{"compound": "ZrS₂", "space_group": "C2/m", "system": "neutral S on the Zr site (site 2 of 2), 36-atom cell", "method": "DD-PBE0", "calculated maximum gap around the Fermi energy [eV]": 1.714, "calculated energy gap between occupied and unoccupied states [eV]": 1.714, "experiment": "undoped ZrS2 (phase not stated): band gap 1.68 eV (indirect)"}
{"compound": "Sc2RuSn", "system": "(110) film, about 9 Å thick (on the ordered crystal's own axes), with Rh for the outermost Ru", "method": "hybrid DFT (HSE06)", "D(E) averaged from about 0.2 eV below to about 0.2 eV above E_F [states/eV per atom]": 0.521}
{"compound": "DyNi₂Ge₂", "space_group": "I4/mmm", "system": "Si substituting for Ge, 25% Si", "method": "DFT (PBEsol)", "D(E) averaged from about 0.4 eV below to about 0.4 eV above E_F [states/eV per atom]": 1.551, "near-E_F spin polarization [%]": -56.73, "cell spin magnetic moment [μ_B]": 9.711, "largest local magnetic moment (spin contribution) [μ_B]": 4.757}
{"compound": "In₄Al₄N₂AsP₅", "space_group": "Imm2", "method": "DFT (PBEsol)", "formation energy per atom [eV/atom]": -0.31}
{"compound": "Mo₄W₂Si₃", "space_group": "C2", "method": "DFT (PBEsol)", "D(E) averaged from about 0.4 eV below to about 0.4 eV above E_F [states/eV per atom]": 0.497, "W₂Si–Mo₂Si mixing energy (P3̄1m endmembers as reference) [meV atom⁻¹]": -6.556}
{"compound": "NiAs-type BaO", "space_group": "P63/mmc", "system": "Lu substituting for Ba, 1 in 18", "method": "PET-OMat-S (machine-learned potential)", "energy of substitution [eV]": -1.63}
{"compound": "Hg4TeSO8", "space_group": "P2", "method": "DFT (PBEsol)", "remark": "doubtful: it includes the strain energy of another functional's geometry", "Hg₂SO₄–Hg₂TeO₄ mixing energy (P2/c endmembers as reference) [meV atom⁻¹]": 8.718}
{"compound": "ordered Mg₀.₂Cd₀.₄Hg₀.₄S", "space_group": "I4̄m2", "system": "(100) face, 6.2 Å film", "method": "DFT (LDA)", "remark": "doubtful: it includes the strain energy of another functional's geometry", "surface energy per unit area [J m⁻²]": 0.60}
{"compound": "double perovskite Sr₂AlTaO₆", "system": "Cd substituting for Ta, 1 in 4", "method": "DFT (r2SCAN)", "cell spin magnetic moment [μ_B]": 3, "largest local magnetic moment (spin contribution) [μ_B]": 0.295}
{"compound": "Co₂PtNi₂", "space_group": "C2/m", "system": "(001) face, 8.1 Å film", "method": "DFT (r2SCAN)", "magnetic moment [μB per atom]": 1.16}
{"compound": "RhSbS₃", "space_group": "P2₁/m", "system": "sheet, 1 layer", "method": "r²SCAN+D3(BJ)+SOC", "ionization energy [eV]": 5.18}
{"compound": "CsAgPbF₆", "space_group": "P312", "system": "neutral Li in an interstitial position, 27-atom cell", "method": "r²SCAN+rVV10", "calculated energy gap between occupied and unoccupied states [eV]": 0.300}
{"compound": "BaCuAs", "space_group": "I4₁md", "system": "(110) face, 4.7 Å film", "method": "rev-vdW-DF2", "remark": "doubtful: it includes the strain energy of another functional's geometry", "surface energy per unit area [J m⁻²]": 0.72}
{"compound": "LaYGa₂Al₂", "space_group": "P3̄m1", "system": "(112̄0) face, 6.4 Å film", "method": "DFT (PBEsol)", "work function φ [eV]": 4.01}
{"compound": "La₄PdAg₃", "space_group": "P4/mmm", "system": "(110) face, 13.2 Å film", "method": "r²SCAN+rVV10", "remark": "doubtful", "D(E) averaged from about 0.2 eV below to about 0.2 eV above E_F [states/eV per atom]": 0.876}
{"compound": "MgZr6Al", "space_group": "P4/mmm", "system": "Ga substituting for Al, 1 in 4", "method": "r²SCAN+SOC", "D(E) averaged from about 0.4 eV below to about 0.4 eV above E_F [states/eV per atom]": 0.885}